Calculated properties

Rb$_{2}$AuAsS$_{4}$ (P2$_{1}$/m, monoclinic) / r2SCAN+rVV10 / n(Rb 4p) per atom summed over filled states: 6.0 / occupied Rb 4p band centre relative to the VBM: -10.26 eV / n(Au 5d) per atom summed over filled states: 9.6 / occupied Au 5d band centre relative to the VBM: -3.10 eV / n(As 4s) per atom summed over filled states: 1.4 / occupied As 4s band centre relative to the VBM: -13.10 eV